At the r2SCAN level, silver magnesium platinum oxide (AgMgPt$_2$O$_6$) [Cmmm, No. 65] shows a constant-volume specific heat capacity at 298 K of 0.300 J/(g K).